r2SCAN+rVV10 run on MoCl5 at the clean hexagonal La2O3(0001) surface, undissociated, 0.83 molecules/nm² (remark: not checked against measurements) finished: adsorption energy, negative when adsorption is favourable = -3.62 eV
r2SCAN-D4 on a saddle from the learned potential OrbMol-v2 run on gas-phase oxidative addition MoCp2 + N2H4 → Mo(NH2)2Cp2 (remark: not checked against measurements; DFT didn't confirm this saddle) finished: electronic energy of the singlet transition state relative to the separated reactants = 130.2 kJ/mol, relative electronic energy of the TS, triplet path, referenced to infinitely separated reactants = 151.7 kJ/mol
LAK on r2SCAN geometries run on amorphous 2:3:1 indium-gallium-zinc oxide, O atom (bonded to 1 In and 2 Ga at 1.84 to 2.23 Å), quenched sample no. 5, free of defects (remark: such values missed their lab check; a learned potential made the glass) finished: ¹⁷O quadrupole coupling C_Q (eQV_zz/h) = 5.52 MHz
DFT-HSE06 run on 4H-SiC (P63mc), interstitial Au, 4H polytype, charge 0, spin 1/2, about C1 symmetry (remark: this charge is never the stable one) finished: total net spin on gold atoms = 0.01 electrons, total net spin on carbon atoms = 0.39 electrons, total net spin on silicon atoms = 0.61 electrons